Simulation summary

* Ca2In (Pnma): r²SCAN shear modulus 18 GPa, tensile modulus 45 GPa
* MoB (P-6m2): PBE shear modulus 54 GPa, tensile modulus 152 GPa; vs observed: MoB (α, I41/amd): Young's modulus 345 GPa (298 K)
* LuTa$_{3}$B$_{8}$ (P6/mmm): r²SCAN shear modulus 230 GPa, tensile modulus 541 GPa
* NaTl4O2Br (C2/c): r2SCAN+rVV10 shear modulus 9 GPa, tensile modulus 23 GPa
* D019 YAl$_{3}$: PBE shear modulus 41 GPa, tensile modulus 102 GPa
* MoFeB (Pnma), no spin: r²SCAN shear modulus 150 GPa, tensile modulus 392 GPa
* cubic CdO$_{2}$: r²SCAN shear modulus 39 GPa, tensile modulus 107 GPa
* Rb$_{3}$K$_{5}$Be$_{8}$O$_{12}$ (P1): r2SCAN+rVV10 shear modulus 18 GPa, tensile modulus 48 GPa